First-principles data

When PdSiTe in Pca21 is calculated with TM, the computed band gap is 0.00 eV.